Calculations on Pb3Al2F12 (P2_1/c) with r²SCAN yield a distance to the next valence band of 0.00 eV.

With r2SCAN+rVV10, we obtain for KNaTiS3 (Cmcm) a distance to the next valence band of 0.09 eV.

Calculations on CsSnAsBr6 (P312) with r2SCAN+rVV10 yield a distance to the next valence band of 0.66 eV.

With r2SCAN+rVV10, we obtain for C2H12N6O6S2Zn (Fdd2) a distance to the next valence band of 0.00 eV.

With r²SCAN, we obtain for BaMg2Ti2O7 (Imm2) a distance to the next valence band of 0.00 eV.

Calculations on BiSnO2F (P2_1/m) with r²SCAN yield a distance to the next valence band of 1.33 eV.

Calculations on NaNdGa4Se8 (Fddd) with r2SCAN+rVV10 yield a distance to the next valence band of 0.00 eV.

Calculations on K3SmNb2O8 (P-3m1) with r²SCAN yield a distance to the next valence band of 0.00 eV.

With r²SCAN, we obtain for La2YCuS5 (Pnma) a distance to the next valence band of 0.00 eV.

With r2SCAN+rVV10, we obtain for C4H4CdN4O6 (P2_1/c) a distance to the next valence band of 0.00 eV.

Calculations on Ruddlesden–Popper Cs2SnI2Cl2 (I4/mmm) with r2SCAN+rVV10 yield a distance to the next valence band of 1.62 eV.

With r2SCAN+rVV10, we obtain for Li2InGaSe4 (I-4) a distance to the next valence band of 0.05 eV.